First-principles data

We ran HSE06 on Cs2UO4 (space group I4/mmm) and found that its theoretical smallest direct band-gap energy Eg,dir is 3.81 eV.

We ran r²SCANh on K2NiF4-type Ba2ZrO4 and found that its theoretical smallest direct band-gap energy Eg,dir is 4.64 eV, its mass density is 6.05 g/cc and its decomposition energy (negative if stable) is -9 meV/atom.

We ran r²SCAN+U on Y3ScO6 (space group R-3) and found that its theoretical smallest direct band-gap energy Eg,dir is 5.20 eV.

We ran r²SCAN on BaPa2O6 (space group Immm) and found that its theoretical smallest direct band-gap energy Eg,dir is 3.03 eV.